Calculated properties

r²SCAN predicts that Hf2B2Bi (#187) has a net magnetic moment μ of 0.00 μ_B/atom.